amorphous Si3N4 with 4.3 NH2 and 4.3 NH per nm², AsH3 adsorbed, 1.16 nm² cell; HSE06-D3(BJ)//r²SCAN+rVV10 (remark: not checked against measurements; one patch of a glass that a learned potential made; the slab has a lower form); ΔE_ads for the molecularly adsorbed state (negative = stable): -0.51 eV
clean (110) surface of tungsten, MoCl5 adsorbed on a full inhibitor layer of trimethylamine (bound by NMe3 → C3H8N* + ½ H2; 3.4 per nm²), lateral cell area: 1.48 nm²; rev-vdW-DF2//r²SCAN+rVV10 (remark: not checked against measurements); ΔE_ads for the molecularly adsorbed state (negative = stable): -3.42 eV
clean TiN(100) surface, tetrakis(dimethylamido)hafnium adsorbed on a full inhibitor layer of trimethoxy(propyl)silane (bound by Si(nPr)(OMe)3 → SiC5H13O2* + CH3O*; 1.7 per nm²), lateral cell area: 1.78 nm²; optB88-vdW//r²SCAN+rVV10 (remark: not checked against measurements; its electronic state is in doubt); ΔE_ads for the molecularly adsorbed state (negative = stable): -0.87 eV
clean (0001) surface of ruthenium, HfCl4 adsorbed on a full inhibitor layer of 1-hexyne (bound by BuCCH → C6H9* + ½ H2; 6.3 per nm²), less one molecule per cell,, lateral cell area: 1.57 nm²; r²SCAN+rVV10 (remark: not checked against measurements); ΔE_ads for the molecularly adsorbed state (negative = stable): -0.37 eV
amorphous Al2O3 with 7.2 OH per nm², Mo(CO)6 adsorbed on a full inhibitor layer of 2,2,6,6-tetramethyl-3,5-heptanedione (enol) (bound by Hthd + OH* → C11H19O2* + H2O; 1.8 per nm²), 1.11 nm² cell; r²SCAN+rVV10 (remark: not checked against measurements; one patch of a glass that a learned potential made; the slab has a lower form); ΔE_ads for the molecularly adsorbed state (negative = stable): -0.40 eV
amorphous SiO₂ surface with an OH density of 4.1 nm⁻², RuO4 adsorbed on a full inhibitor layer of butyl(dimethylamino)dimethylsilane (bound by SiMe2(nBu)(NMe2) + H* → SiC6H15* + C2H7N; 2.1 per nm²), lateral cell area: 1.45 nm²; HSE06-D3(BJ)//r²SCAN+rVV10 (remark: not checked against measurements; one patch of a glass that a learned potential made; the slab has a lower form); ΔE_ads for the molecularly adsorbed state (negative = stable): -0.64 eV
amorphous TiO₂ surface with an OH density of 4.1 nm⁻², tetrakis(dimethylamido)titanium adsorbed on a full inhibitor layer of (dimethylamino)trimethylsilane (bound by SiMe3(NMe2) + H* → SiC3H9* + C2H7N; 3.4 per nm²), less one molecule per cell,, lateral cell area: 1.46 nm²; HSE06-D3(BJ)//r²SCAN+rVV10 (remark: not checked against measurements; one patch of a glass that a learned potential made); ΔE_ads for the molecularly adsorbed state (negative = stable): -0.89 eV
clean (0001) surface of cobalt, (cyclopentadienyl)trimethoxohafnium adsorbed, lateral cell area: 0.84 nm²; optB88-vdW//r²SCAN+rVV10 (remark: not checked against measurements; crowded by its periodic images); ΔE_ads for the molecularly adsorbed state (negative = stable): -1.73 eV
amorphous Ta₂O₅ surface with an OH density of 4.7 nm⁻², acetylacetone (enol) adsorbed, lateral cell area: 1.27 nm²; HSE06-D3(BJ)//r²SCAN+rVV10 (remark: not checked against measurements; one patch of a glass that a learned potential made; the slab has a lower form); ΔE_ads for the molecularly adsorbed state (negative = stable): -1.46 eV
clean (100) surface of copper, MoOCl4 adsorbed, lateral cell area: 1.01 nm²; rev-vdW-DF2//r²SCAN+rVV10 (remark: this method missed its lab check on desorption; a structure isn't fully relaxed); ΔE_ads for the molecularly adsorbed state (negative = stable): -2.81 eV
Mo(110), with half a layer of O in threefold hollows (2×1), tricarbonyl(2,3-dimethylbutadiene)ruthenium adsorbed, 1.12 nm² cell; rev-vdW-DF2//r²SCAN+rVV10 (remark: not checked against measurements; includes a rearrangement of the surface); ΔE_ads for the molecularly adsorbed state (negative = stable): -1.99 eV
bare Pt(111), bis(dimethylamino)dimethylsilane adsorbed, 1.07 nm² cell; rev-vdW-DF2//r²SCAN+rVV10 (remark: this method missed its lab check on desorption; its electronic state is in doubt); ΔE_ads for the molecularly adsorbed state (negative = stable): -1.58 eV
amorphous HfO2 with 6.7 OH per nm², dimethylbis(methylcyclopentadienyl)hafnium adsorbed on a full inhibitor layer of (dimethylamino)trimethylsilane (bound by SiMe3(NMe2) + H* → SiC3H9* + C2H7N; 2.5 per nm²), less one molecule per cell,, 1.19 nm² cell; optB88-vdW//r²SCAN+rVV10 (remark: not checked against measurements; one patch of a glass that a learned potential made); ΔE_ads for the molecularly adsorbed state (negative = stable): -1.33 eV